{"compound": "AlIn3P3As", "space_group": "Cm", "system": "ε_biax = +2.4% in the (010) plane", "method": "HSE06@PBE", "calculated minimum vertical band gap [eV]": 1.171}
{"compound": "Tl2CdPbS4", "space_group": "I-42m", "method": "HSEsol", "calculated energy gap [eV]": 1.20}
{"compound": "PdPtFe4", "space_group": "F-43m", "system": "+2% strain applied along the [001] axis", "method": "GGA-PBEsol", "DOS near EF (about ±0.2 eV) [states/eV per atom]": 0.740, "spin polarization around the Fermi energy [%]": -5.77, "largest local magnetic moment (spin contribution) [μ_B]": 2.279, "magnetocrystalline anisotropy energy (MAE, easy axis positive) [meV atom⁻¹]": 0.106, "K_MCA (> 0 for an easy axis) [MJ/m³]": 1.379, "local orbital moment on the most magnetic species [μ_B]": 0.037}
{"compound": "KCr2F7", "space_group": "Cmmm", "system": "on the lattice of KTi2F7", "method": "MGGAC", "net spin moment [μB per atom]": 0.60}
{"compound": "Ga3Se3S", "space_group": "R-3m", "method": "TM", "average volume per atom [Å^3/atom]": 21.2}
{"compound": "IrSr3", "space_group": "P6_322", "method": "r²SCAN", "formation energy [eV atom⁻¹]": -0.17}
{"compound": "Sb3Te2S2", "space_group": "C2/m", "method": "GGA-PBEsol", "remark": "doubtful", "cell length b [Å]": 4.015, "c-axis lattice parameter [Å]": 6.400}
{"compound": "In2ScKBr6", "space_group": "R3", "system": "R3-type order, 60% pairs of dissimilar atoms", "method": "HSE", "average volume per atom [Å^3/atom]": 37.4}
{"compound": "TaMo2WSe8", "space_group": "P3m1", "method": "rVV10", "C33 [GPa]": 56.39, "C44 [GPa]": 12.09, "νH": 0.256}
{"compound": "HfTa4W5", "space_group": "P4/mmm", "system": "+1.2% shear strain between [100] and [001]", "method": "r²SCAN", "⟨dNN⟩ [Å]": 2.787, "shortest center-to-vertex distance in the W coordination polyhedron [Å]": 2.763, "longest W bond length in the first coordination shell [Å]": 3.507}
{"compound": "ZnAs2Te", "space_group": "R3m", "system": "ε_biax = +0.5% in the (0001) plane", "method": "HSE06+D3", "average volume per atom [Å^3/atom]": 24.8}
{"compound": "Mg4RhAu", "space_group": "Cmmm", "method": "WC", "remark": "doubtful: it includes the strain energy of another functional's geometry", "formation energy [eV atom⁻¹]": -0.40}